Simulation summary

r2SCAN+rVV10 predicts that C23H22BrN3O3 (P1) has a m<sub>e</sub>* (DOS) of 21 m_e, a N<sub>c</sub> at 300 K of 2.3e+21 per cm³, a spacing of the two lowest CBs of 0.55 eV, a m<sub>h</sub>* of 17 m_e, a valence-band density-of-states effective mass of 8.4 m_e and a N<sub>v</sub> at 300 K of 6.1e+20 per cm³. r²SCAN predicts that NaTlTiF6 (P312) has a m<sub>e</sub>* (DOS) of 28 m_e, a N<sub>c</sub> at 300 K of 3.7e+21 per cm³, a spacing of the two lowest CBs of 0.00 eV, a m<sub>h</sub>* of 1.5 m_e, a valence-band density-of-states effective mass of 1.5 m_e and a N<sub>v</sub> at 300 K of 4.5e+19 per cm³. r²SCAN predicts that K<sub>2</sub>Pu<sub>3</sub>O<sub>8</sub>(SeO<sub>3</sub>)<sub>2</sub> (#2) has a m<sub>e</sub>* (DOS) of 13 m_e, a N<sub>c</sub> at 300 K of 1.1e+21 per cm³, an energy offset of the next same-spin conduction band of 0.25 eV, an energy offset to the CBM of the other spin channel of 0.45 eV, a m<sub>h</sub>* of 7.5 m_e and a valence-band density-of-states effective mass of 5.9 m_e. r2SCAN+U gives PbV2(P2O7)2 (P-1) a m<sub>e</sub>* (DOS) of 14 m_e, a N<sub>c</sub> at 300 K of 1.3e+21 per cm³, an energy offset of the next same-spin conduction band of 0.02 eV, an energy offset to the CBM of the other spin channel of 0.99 eV, a m<sub>h</sub>* of 7.0 m_e and a valence-band density-of-states effective mass of 4.3 m_e.